Calculated properties

Sr2UN3Cl in P-6m2 by DFT-HSE06 → calculated Eg (direct) 2.06 eV
orthorhombic Br1 Cs3 Ge2 Pt2 in Pmmn by r²SCAN+rVV10 → cell volume per atom 35.4 Å^3/atom